At the DFT (r2SCAN) level, an O atom (bonded to 1 In and 2 Zn; to 1 In and 3 Zn without the defect; 2.76 Å from the defect) at an O vacancy (charge +2; the missing O was bonded to 1 In, 1 Ga and 1 Zn; nearest metals Zn at 2.0 Å, In at 2.3 Å, Ga at 2.5 Å, Zn at 3.1 Å and In at 3.3 Å) in amorphous InGaZnO4 (cooled at 270 K/ps) (remark: not checked against measurements; a learned potential made the glass; without the cell's charged background, about 0.2 eV higher per unit of positive charge; with the core hole its sign may differ) shows an initial-state O 1s binding-energy shift (relative to its element's mean in the defect-free film) of 0.28 eV and an initial-state O 1s binding-energy shift (relative to the same atom without the defect) of 0.24 eV.